Simulation summary

r²SCAN on r²SCAN+rVV10 geometries gives intact adsorbed CH2 on Ru(0001)-(2×2) with 0.25 ML of O in hcp sites (coverage 0.99 × 10¹⁴ cm⁻²) an adsorbate-modified work function of 5.03 eV.